DFT results

At the LC-ωPBE-D3(BJ)/SMD//B3LYP-D4 with no outer waters level, the aqueous conversion of [Sr(H3SiO4)(OH)(H2O)6] (distorted dodecahedral, singlet, ligand bound by 1 OH, protonated at O ×2 and coordinated O) to [Sr(H3SiO4)(OH)(H2O)5] (pentagonal bipyramidal, singlet, ligand bound by 1 O, protonated at O ×3) (balanced by liquid water; ligand, in any protonation state: silicate) (remark: not checked against measurements) shows a standard free energy change ΔG° at 25 °C of -7.7 kJ mol⁻¹.
According to PBE0-D3(BJ)/SMD//B3LYP-D4 with no outer waters, the aqueous conversion of [Mn(C2H3O2)(H2O)5]²⁺ (octahedral, quintet, ligand bound by 1 carboxyl O) to [Mn(C2H4O2)(OH)(H2O)4]²⁺ (octahedral, quintet, ligand bound by 1 carboxyl O, protonated at carboxyl O) (balanced by liquid water; ligand, in any protonation state: acetate) (remark: not checked against measurements) has a standard free energy change ΔG° at 25 °C of -9.2 kJ mol⁻¹.